Computed values

Within HSE06 on r²SCAN geometries, an O atom (bonded to 2 Ga and 1 Zn; 2.51 Å from the defect) at an O vacancy (charge 0; the missing O was bonded to 2 Ga and 2 Zn; nearest metals Ga at 1.4 Å, Ga at 1.6 Å, Zn at 2.3 Å, Zn at 2.8 Å and Zn at 2.9 Å) in amorphous oxide of Ga and Zn in the atomic ratio 1:1 (remark: such values missed their lab check; a learned potential made the glass) is found to have a nuclear quadrupole coupling constant C_Q of ¹⁷O of 5.48 MHz.
An O atom (bonded to 4 Zn at 1.96 to 2.00 Å) in amorphous oxide of In and Zn in the atomic ratio 1:3 (defect-free, quenched sample 4) was studied in LAK on r²SCAN geometries (remark: such values missed their lab check; a learned potential made the glass), where its nuclear quadrupole coupling constant C_Q of ¹⁷O equals -3.53 MHz.
An O atom (bonded to 3 Ga; 3.04 Å from the defect) at an O vacancy (charge +2; the missing O was bonded to 4 Ga; nearest metals Ga at 1.9 Å, Ga at 2.1 Å, Ga at 2.4 Å, Ga at 2.6 Å and Ga at 3.1 Å) in amorphous form of Ga₂O₃ was studied in LAK on r²SCAN geometries (remark: such values missed their lab check; a learned potential made the glass), where its nuclear quadrupole coupling constant C_Q of ¹⁷O equals 5.51 MHz.
An O atom (bonded to 4 In; 3.93 Å from the defect) at interstitial H (charge -1; as a hydroxyl; nearest metals In at 2.6 Å, In at 2.7 Å, In at 2.8 Å, In at 2.9 Å and In at 3.0 Å) in amorphous In2O3 was studied in HSE06 on r²SCAN geometries (remark: such values missed their lab check; a learned potential made the glass; metals trap two of the electrons, and in HSE06 such forms are almost never as stable as charge +1; includes a lasting rearrangement of the glass), where its nuclear quadrupole coupling constant C_Q of ¹⁷O equals 2.99 MHz.
An O atom (bonded to 3 Ga at 1.88 to 1.96 Å) in amorphous oxide of In and Ga in the atomic ratio 1:5 (defect-free, quenched sample 1) was studied in r²SCAN with semicore states (remark: such values missed their lab check; a learned potential made the glass), where its nuclear quadrupole coupling constant C_Q of ¹⁷O equals -2.94 MHz.
An O atom (bonded to 3 In and 1 Zn; 3.69 Å from the defect) at interstitial H (charge -1; as a hydroxyl; nearest metals In at 2.6 Å, In at 2.7 Å, In at 2.9 Å, Ga at 3.1 Å and In at 3.3 Å) in InGaZnO₄ (amorphous, low density, 5.53 g/cm³) was studied in LAK on r²SCAN geometries (remark: such values missed their lab check; a learned potential made the glass; metals trap two of the electrons, and in HSE06 such forms are almost never as stable as charge +1), where its nuclear quadrupole coupling constant C_Q of ¹⁷O equals 1.91 MHz.
Within HSE06 on r²SCAN geometries, an O atom (bonded to 1 In, 1 Ga and 2 Zn; to 1 In, 1 Ga and 1 Zn without the defect; 2.80 Å from the defect) at interstitial H (charge -1; as H on metal; nearest metals Zn at 1.6 Å, Ga at 1.8 Å, Zn at 2.8 Å, Zn at 2.9 Å and Ga at 2.9 Å) in amorphous multicomponent oxide with In, Ga and Zn cations in a mole ratio of 1:3:2 (remark: such values missed their lab check; a learned potential made the glass; usually not the lowest form at this charge) is found to have a nuclear quadrupole coupling constant C_Q of ¹⁷O of -2.40 MHz.
An O atom (bonded to 3 In and 1 Zn; 2.29 Å from the defect) at interstitial H (charge +1; as a hydroxyl; nearest metals Zn at 2.3 Å, Zn at 2.5 Å, Zn at 2.5 Å, In at 2.6 Å and Ga at 2.7 Å) in amorphous multicomponent oxide with In, Ga and Zn cations in a mole ratio of 1:1:4 was studied in HSE06 on r²SCAN geometries (remark: such values missed their lab check; a learned potential made the glass), where its nuclear quadrupole coupling constant C_Q of ¹⁷O equals -2.33 MHz.
Within HSE06 on r²SCAN geometries, an O atom (bonded to 2 Ga and 2 Zn; 3.06 Å from the defect) at interstitial H (charge -1; as a hydroxyl; nearest metals Zn at 2.3 Å, Zn at 2.4 Å, Ga at 2.7 Å, Zn at 2.7 Å and Ga at 2.7 Å) in amorphous multicomponent oxide with In, Ga and Zn cations in a mole ratio of 2:2:1 (remark: such values missed their lab check; a learned potential made the glass; the structure isn't a minimum in HSE06; metals trap two of the electrons, and in HSE06 such forms are almost never as stable as charge +1) is found to have a nuclear quadrupole coupling constant C_Q of ¹⁷O of -3.40 MHz.
An O atom (bonded to 3 In and 1 Zn; 3.42 Å from the defect) at interstitial H (charge -1; as a hydroxyl; nearest metals Zn at 2.4 Å, Zn at 2.5 Å, In at 2.5 Å, In at 2.6 Å and In at 2.7 Å) in amorphous In-Zn oxide (In:Zn = 1:1) was studied in HSE06 on r²SCAN geometries (remark: such values missed their lab check; a learned potential made the glass; it may ionize in a larger cell; metals trap two of the electrons, and in HSE06 such forms are almost never as stable as charge +1; includes a lasting rearrangement of the glass), where its nuclear quadrupole coupling constant C_Q of ¹⁷O equals 3.62 MHz.
Within LAK on r²SCAN geometries, an O atom (bonded to 2 In, 1 Ga and 1 Zn; 3.17 Å from the defect) at an O vacancy (charge 0; the missing O was bonded to 1 In, 1 Ga and 2 Zn; nearest metals Ga at 1.7 Å, Zn at 1.9 Å, Zn at 2.0 Å, In at 2.9 Å and Ga at 3.2 Å) in amorphous multicomponent oxide with In, Ga and Zn cations in a mole ratio of 4:2:3 (remark: such values missed their lab check; a learned potential made the glass) is found to have a nuclear quadrupole coupling constant C_Q of ¹⁷O of -3.90 MHz.
Within r²SCAN, an O atom (bonded to 1 In and 2 Ga; 2.93 Å from the defect) at interstitial H (charge -1; as a hydroxyl; nearest metals Ga at 2.4 Å, Ga at 2.4 Å, Ga at 2.5 Å, In at 2.7 Å and In at 2.9 Å) in amorphous multicomponent oxide with In, Ga and Zn cations in a mole ratio of 1:4:1 (remark: such values missed their lab check; a learned potential made the glass; metals trap two of the electrons, and in HSE06 such forms are almost never as stable as charge +1; includes a lasting rearrangement of the glass) is found to have a nuclear quadrupole coupling constant C_Q of ¹⁷O of 4.85 MHz and a quadrupole asymmetry parameter η of 0.76.
An O atom (bonded to 2 In and 1 Ga at 1.83 to 2.10 Å) in amorphous multicomponent oxide with In, Ga and Zn cations in a mole ratio of 2:1:1 (defect-free, quenched sample 7) was studied in LAK on r²SCAN geometries (remark: such values missed their lab check; a learned potential made the glass), where its nuclear quadrupole coupling constant C_Q of ¹⁷O equals 4.22 MHz.
Within LAK on r²SCAN geometries, an O atom (bonded to 3 In; 2.72 Å from the defect) at an O vacancy holding one H (charge +1; as H on metal; the missing O was bonded to 2 In and 2 Zn; nearest metals Zn at 2.2 Å, In at 2.2 Å, Zn at 2.6 Å, Zn at 2.6 Å and In at 2.7 Å) in amorphous In-Ga-Zn oxide (In:Ga:Zn = 5:1:6) (remark: such values missed their lab check; a learned potential made the glass) is found to have a nuclear quadrupole coupling constant C_Q of ¹⁷O of 3.03 MHz.
Within HSE06 on r²SCAN geometries, an O atom (bonded to 3 In; to 4 In without the defect; 3.70 Å from the defect) at an O vacancy (charge +2; the missing O was bonded to 4 In; nearest metals In at 2.0 Å, In at 2.1 Å, In at 2.3 Å, In at 2.6 Å and In at 3.4 Å) in amorphous oxide of In and Zn in the atomic ratio 2:1 (remark: such values missed their lab check; a learned potential made the glass) is found to have a nuclear quadrupole coupling constant C_Q of ¹⁷O of 3.46 MHz.
Within HSE06 on r²SCAN geometries, an O atom (neighbours Ga at 1.84 Å (which has 4 O), In at 2.19 Å (6 O), In at 2.28 Å (6 O), Zn at 2.35 Å (5 O); 2.68 Å from the defect) at an O vacancy (charge +2; the missing O was bonded to 2 In and 1 Zn; nearest metals Zn at 2.2 Å, In at 2.3 Å, In at 2.7 Å, Zn at 3.2 Å and In at 3.3 Å) in amorphous In-Ga-Zn oxide (In:Ga:Zn = 5:1:3) (remark: such values missed their lab check; a learned potential made the glass) is found to have a nuclear quadrupole coupling constant C_Q of ¹⁷O of 3.39 MHz and a quadrupole asymmetry parameter η of 0.62.
An O atom (bonded to 1 In, 1 Ga and 1 Zn; 3.01 Å from the defect) at an O vacancy (charge 0; the missing O was bonded to 1 In, 1 Ga and 2 Zn; nearest metals Zn at 1.6 Å, Zn at 1.7 Å, In at 2.1 Å, Ga at 2.9 Å and Ga at 3.7 Å) in amorphous multicomponent oxide with In, Ga and Zn cations in a mole ratio of 1:1:2 was studied in HSE06 on r²SCAN geometries (remark: such values missed their lab check; a learned potential made the glass; includes a lasting rearrangement of the glass), where its nuclear quadrupole coupling constant C_Q of ¹⁷O equals 4.67 MHz.
An O atom (bonded to 3 In and 1 Ga; 3.22 Å from the defect) at an O vacancy (charge +2; the missing O was bonded to 3 In and 1 Ga; nearest metals Ga at 2.1 Å, In at 2.2 Å, In at 2.6 Å, In at 2.6 Å and Ga at 3.3 Å) in amorphous oxide of In and Ga in the atomic ratio 2:1 was studied in r²SCAN (remark: such values missed their lab check; a learned potential made the glass), where its nuclear quadrupole coupling constant C_Q of ¹⁷O equals 3.27 MHz and its quadrupole asymmetry parameter η equals 0.88.
Within HSE06 on r²SCAN geometries, an O atom (neighbours Zn at 1.83 Å (which has 3 O), Zn at 1.90 Å (4 O), Zn at 1.94 Å (4 O); 2.76 Å from the defect) at an O vacancy holding one H (charge +1; as H on metal; the missing O was bonded to 1 Ga and 2 Zn; nearest metals Ga at 1.9 Å, Zn at 2.0 Å, Zn at 2.6 Å, Zn at 2.8 Å and Zn at 2.9 Å) in amorphous Ga-Zn oxide (Ga:Zn = 1:5) (remark: such values missed their lab check; a learned potential made the glass; includes a lasting rearrangement of the glass) is found to have a nuclear quadrupole coupling constant C_Q of ¹⁷O of 4.48 MHz and a quadrupole asymmetry parameter η of 0.57.
An O atom (bonded to 1 In and 4 Zn; to 4 Zn without the defect; 2.51 Å from the defect) at interstitial H (charge -1; as H on metal; nearest metals Zn at 1.6 Å, Zn at 1.9 Å, Zn at 2.4 Å, Zn at 2.4 Å and Zn at 2.9 Å) in amorphous oxide of In and Zn in the atomic ratio 1:5 was studied in r²SCAN (remark: such values missed their lab check; a learned potential made the glass; usually not the lowest form at this charge), where its nuclear quadrupole coupling constant C_Q of ¹⁷O equals 0.75 MHz and its quadrupole asymmetry parameter η equals 0.69.
Within r²SCAN, an O atom (bonded to 1 In, 1 Ga and 1 Zn; 3.82 Å from the defect) at interstitial H (charge +1; as a hydroxyl; nearest metals Zn at 2.3 Å, Ga at 2.5 Å, In at 2.7 Å, Zn at 2.8 Å and Ga at 3.0 Å) in amorphous multicomponent oxide with In, Ga and Zn cations in a mole ratio of 1:2:1 (remark: such values missed their lab check; a learned potential made the glass; includes a lasting rearrangement of the glass) is found to have a nuclear quadrupole coupling constant C_Q of ¹⁷O of 5.07 MHz and a quadrupole asymmetry parameter η of 0.52.
An O atom (bonded to 2 In and 2 Ga; 2.51 Å from the defect) at an O vacancy (charge 0; the missing O was bonded to 1 In and 2 Ga; nearest metals Ga at 1.6 Å, Ga at 1.7 Å, In at 2.2 Å, In at 3.3 Å and Ga at 3.5 Å) in amorphous oxide of In and Ga in the atomic ratio 1:2 was studied in r²SCAN (remark: such values missed their lab check; a learned potential made the glass), where its nuclear quadrupole coupling constant C_Q of ¹⁷O equals 2.63 MHz and its quadrupole asymmetry parameter η equals 0.77.
Within r²SCAN, an O atom (bonded to 1 Ga and 2 Zn; 2.96 Å from the defect) at an O vacancy (charge 0; the missing O was bonded to 2 Ga and 2 Zn; nearest metals Ga at 1.4 Å, Ga at 1.6 Å, Zn at 2.1 Å, Zn at 2.5 Å and Zn at 3.3 Å) in amorphous multicomponent oxide with In, Ga and Zn cations in a mole ratio of 1:3:6 (remark: such values missed their lab check; a learned potential made the glass) is found to have a nuclear quadrupole coupling constant C_Q of ¹⁷O of 4.75 MHz and a quadrupole asymmetry parameter η of 0.65.
Within LAK on r²SCAN geometries, an O atom (bonded to 1 In and 3 Zn; 3.00 Å from the defect) at interstitial H (charge -1; as H on metal; nearest metals In at 1.8 Å, Zn at 1.8 Å, In at 3.0 Å, Zn at 3.1 Å and Zn at 3.2 Å) in amorphous multicomponent oxide with In, Ga and Zn cations in a mole ratio of 2:1:2 (remark: such values missed their lab check; a learned potential made the glass; usually not the lowest form at this charge) is found to have a nuclear quadrupole coupling constant C_Q of ¹⁷O of -2.37 MHz.